Simulation summary

near-interfacial V_O defect with one S atom added, a-HfO$_{2}$ on a-In$_{2}$O$_{3}$, within non-crystalline HfO$_{2}$, 5.4 Å from interface no. 1
functional: HISS
remark: one site in one model; one charge is only metastable; the defect moves or rebonds away from this site; includes a wider rearrangement of the stack; an unsure charge correction; its depth differs with its charge; the same calculation in HSE06 missed its lab check
E(+4/+3) − E$_{V}$, with E$_{V}$ of amorphous In$_{2}$O$_{3}$: 3.53 eV